First-principles data

compound; symmetry; case; functional; remark; result; expt.
cubic Pb7SnS8 (lead tin sulfide); Fm-3m; -; evGW@r²SCAN; doubtful: the gap is so narrow that the bands may be crossed or inverted; computed smallest direct gap 0.089 eV; -
orthorhombic intermetallic V6MnCo; Cmmm; Cmmm-type ordering; hybrid DFT (HSE06); -; density of states within about 0.4 eV of the Fermi level 0.662 states/eV per atom; -
rhombohedral BeZn4S3Se2; R3m; -; CAM-B3LYP; -; computed band gap 5.41 eV; -
tetragonal intermetallic Y5CuIn4; P4/mmm; -; DFT (r2SCAN); -; volume 25.3 Å³ per atom; -
tetragonal intermetallic HfWAg; P4/nmm; lattice parameters set to HfTaAg values; hybrid DFT (HSE06); -; computed band gap 0.00 eV; -
orthorhombic intermetallic WCu5; Amm2; -; DFT (PBEsol); -; volume 12.3 Å³ per atom; -
trigonal intermetallic SrScAg2Ga2; P-3m1; uniaxially strained by +2.25% along [0001]; hybrid DFT (HSE06); -; computed band gap 0.00 eV; -
cubic Be3HgTe4 (beryllium mercury telluride); P-43m; -; hybrid DFT (HSE06); -; energy of formation -0.38 eV per atom; -
trigonal Ta2N (tantalum nitride); P-31m; +0.75% (0001) biaxial strain; v2-sregTM; -; density of states within about 0.2 eV of the Fermi level 0.343 states/eV per atom; -
MnO; Cm; at 6 GPa; hybrid DFT (HSE06); -; largest spin moment on one atom 4.419 μB; MnO (Fm-3m) at ambient pressure: ordered moment 5 μB (for Mn, neutron diffraction)
tetragonal intermetallic W3Ru2Ni; P4/mmm; -; PET-OMat-S (machine-learned potential); -; bulk modulus 269 GPa; -
Ge2ZrF8; C2/m; +1% uniaxial strain along [010], other dimensions held; rev-vdW-DF2; -; "hole mass (harmonic mean over directions) 1.532 m_e; energy relative to the unstrained cell 0.431 meV/atom; uniaxial stress, positive in tension 1.104 GPa"; -